First-principles data

## bilayer of α-In2Se3 (fourfold side down) on α-In2Se3 (fourfold side up) midway between AcBbA BcCaB and AcBbA CaAbC stacking, compressive normal stress of 4 GPa across the layers, letters run bottom to top, capital letters denote anions
LDA results
remark: not checked against measurements; a layer's own planes slip at some shifts, so it may keep its form only by symmetry
energy (enthalpy) relative to AcBbA BcCaB stacking: 69.28 meV per unit cell
perpendicular distance between facing atomic planes of neighbouring layers: 2.621 Å